Simulation summary

With r²SCAN+rVV10, we obtain for EtCOOH adsorbed on hydroxylated monoclinic HfO2(-111), with 2.3 terminal OH and 2.3 bridging OH per nm² (not dissociated, surface concentration 0.76E14 cm-2) (remark: at best metastable, as a reacted form is lower in r2SCAN+rVV10) a net Bader charge of the adsorbate of -0.03 e and an E_vac(after adsorption) − E_vac(before adsorption) of -0.39 eV.
With rev-vdW-DF2, we obtain for adsorbed CH3CHCH2 on Rh(111) with preadsorbed CH3C at 4.0 per nm² (A = 1.01 nm²) a net Bader charge of the adsorbate of -0.08 e, an adsorption-induced work function change of -0.27 eV and a highest harmonic vibrational frequency of the adsorbate of 3034 cm^-1.